Calculated properties

Formula  System  Theory  Remark  ETS − E(separated reactants) [eV]  Reaction barrier from the adsorbed state [eV]  ΔETS = ETS(with inhibitor) − ETS(without inhibitor), best site on each surface [eV]  Adsorbed-product state energy with respect to the isolated reactants [eV]
bare tungsten(110)  reaction Mo(CO)6 → Mo(CO)5* + CO* at a full inhibitor layer of acetylacetone (enol) (bound by Hacac → C5H7O2* + ½ H2; 2.7 per nm²), less one molecule per cell,, surface cell area 1.48 nm²  optB88-vdW//r²SCAN+rVV10  not checked against measurements  -4.05  0.43  0.45  -4.07